{"formula": "RhF₆* → RhF₅* + F* on Rh(111) precovered with 9.9 H/nm²", "case": "1.01 nm² of surface per periodic cell", "xc": "rev-vdW-DF2", "remark": "this method missed its lab check on clean surfaces' barriers; any barrier to entering the layer is left out", "apparent activation barrier, referenced to the gas-phase reactant [eV]": -3.25}
{"formula": "bare α-quartz SiO2(0001), closed by siloxane bridges", "case": "reaction Sn(NMe2)4 → Sn(NMe2)3* + NMe2* (dissociative adsorption), cell cross-section 1.44 nm² parallel to the surface", "xc": "r2SCAN+rVV10", "ZPE shift of the forward reaction barrier, from the adsorbed state [eV]": 0.02, "ΔZPE of the transition state relative to the separated reactants [eV]": 0.03, "zero-point correction to E_ads before reaction [eV]": 0.01}